First-principles data

* WMoO6 (space group Pmma, no. 51), +3.6% shear strain between [100] and [001]: DFT-PBE mean distance to the nearest neighbour 1.822 Å, shortest distance from W to its first shell of neighbours 1.760 Å, longest distance from W to its first shell of neighbours 1.913 Å
* BaSc2ZrS4 (space group C2/m, no. 12), +0.75% biaxial strain in the (001) plane: DFT-PBE longest distance from Zr to its first shell of neighbours 2.725 Å, strain normal to the (001) plane -0.674 %
* Ge9Si (space group R3m, no. 160), -0.5% biaxial strain in the (0001) plane: DFT-PBEsol volume 22 Å³/atom
* CdSnO2 (space group P4/nmm), at 4.5 GPa: DFT-r2SCAN volume 19 Å³/atom
* Al2SbAs (space group P-4m2, no. 115): PBE+D3(BJ) bulk modulus 62 GPa
* rhombohedral Sb (space group R-3m): DFT (LDA) bulk modulus 44 GPa; vs lab value: bulk modulus 36.9 GPa (piston displacement)
* BaSrHf2O6 (space group P4/mmm, no. 123), +0.8% biaxial strain in the (001) plane: vdW-DF-cx computed band gap 3.5 eV
* CrSi2 (space group Fm-3m, no. 225): DFT-r2SCAN computed band gap 0.0 eV; vs lab value: CrSi2 (C40 hexagonal, P6222): band gap 0.35 eV (indirect)